Computed values

1. BaMgAg₂V₂O₈ in P3̄, trigonal, +2.25% uniaxial strain along [1-100]: hybrid DFT (HSE06) calculated minimum direct band gap 4.638 eV, strain energy 2.070 meV per atom, uniaxial stress σ (positive in tension) 2.157 GPa
2. Rb₂SeBr₄ in I4/mmm, tetragonal: hybrid DFT (HSE06) calculated minimum direct band gap 2.965 eV
3. ferruccite (NaBF4) in Cmcm: DD-RSH-CAM calculated minimum direct band gap 16.27 eV
4. PbZn3Se2Te2 in Pm: hybrid DFT (HSE06) calculated minimum direct band gap 2.276 eV
5. InAs in P42/mnm: M06-2X calculated minimum direct band gap 3.057 eV; vs measured: InAs (cubic, F-43m): band gap = 0.36 eV (300 K)
6. ferroelectric LiTaO3 in R3c, -1.5% uniaxial strain along [0001]: MS1 calculated minimum direct band gap 4.306 eV; vs measured: unstrained LiTaO3 (R3c): smallest direct gap = 4.9 eV (298 K)
7. ScSb₃Se₄Te₂ in Cm, monoclinic: HSE06+D3(BJ) calculated minimum direct band gap 1.079 eV
8. Mg3ZnSi2O8 in R-3m: r2SCAN+D3(BJ) calculated minimum direct band gap 4.577 eV
9. Be3CdZn2Te6 in P3m1: PBE0 calculated minimum direct band gap 2.945 eV
10. zinc-blende BeS, +1.5% biaxial strain in the (110) plane: DFT (LDA) calculated minimum direct band gap 5.142 eV
11. ZrRu₂Si in Fm3̄m, cubic, at 1.5 GPa: LC-ωPBE calculated minimum direct band gap 5.206 eV
12. LaAuSe₂ in Pnnm, orthorhombic, on the lattice of LaAuS2: GW (G0W0 from r2SCAN) calculated minimum direct band gap 1.917 eV
13. BaSr₂As₂ in P3̄m1, trigonal: hybrid DFT (HSE06) (remark: doubtful: two programs disagree under PBEsol) calculated minimum direct band gap 2.163 eV
14. Cu2InGaS4 in I-4, +0.75% uniaxial strain along [110]: hybrid DFT (HSE06) calculated minimum direct band gap 1.697 eV, strain energy 0.303 meV per atom, uniaxial stress σ (positive in tension) 0.631 GPa
15. AgRhPbS₄ in Imma, orthorhombic: r2SCAN+rVV10+SOC calculated minimum direct band gap 0.346 eV
16. AgCd₂AlTe₄ in I4̄2m, tetragonal: hybrid DFT (HSE06) calculated minimum direct band gap 1.769 eV